Calculated properties

compound; space group; system; theory; remark; result
Mo (molybdenum); Im-3m; vacancy-mediated Hf diffusion, on the Mo sublattice, in a pair with one Mo vacancy; RPBE on r2SCAN geometries; the same calculation in r2SCAN missed its lab check on differences between solutes; "Q with thermal equilibrium vacancies 3.96 eV; activation energy of diffusion at a fixed vacancy concentration 1.17 eV"
NiAl (nickel monoaluminide); Pm-3m; Ni diffusion via vacancies, self-diffusion, rich conditions limited only by precipitation of the pure elements or spontaneous vacancies, not by secondary compounds; r2SCAN meta-GGA; "this method missed its lab check; an upper bound; diffusion in real samples may be far faster"; "activation energy for diffusion including vacancy formation in the nickel-rich limit 3.88 eV; activation energy for diffusion including vacancy formation in the aluminum-rich limit 2.82 eV"
Nb; Im-3m; Al migration by the vacancy mechanism, on Nb's site, paired with a vacancy of Nb; PBEsol on r2SCAN geometries; the same calculation in r2SCAN missed its lab check on differences between solutes; "Q with thermal equilibrium vacancies 3.34 eV; activation energy of diffusion at a fixed vacancy concentration 0.48 eV"
CuAl2; I4/mcm; W migration by the vacancy mechanism, on Al's site, paired with a vacancy of Al, rich limits set by the pure elements or spontaneous vacancies, ignoring other compounds; r2SCAN meta-GGA; "this method missed its lab check; diffusion in real samples may be far faster"; "activation energy for diffusion including vacancy formation in the copper-rich limit 2.14 eV; activation energy for diffusion including vacancy formation in the aluminum-rich limit 2.38 eV"